DFT results

Calculations on As1 Ni1 [Cmc2_1, no. 36] with r²SCAN yield a density of states within about 0.4 eV of the Fermi energy of 0.488 states/eV per atom.